Calculated properties

With r²SCAN+D3(BJ), we obtain for AsS (space group C2/c) (pressurized to 3 GPa) a hole mass (harmonic mean over directions) of 0.686 m_e.
Calculations on Nb2MoO8 (space group Cmm2) (+3% biaxial strain in the (001) plane, other dimensions held) with r2SCAN yield a hole mass (harmonic mean over directions) of 2.489 m_e and a mean in-plane stress, positive in tension of 13.64 GPa.